Computed values

With r2SCAN meta-GGA, we obtain for barium calcium phosphide (BaCa2P2) (P-3m1) (under uniaxial strain of +1.5% in the [11-20] direction) (remark: without LO-TO splitting) a maximum zone-center phonon frequency (no LO-TO splitting) of 245 cm-1.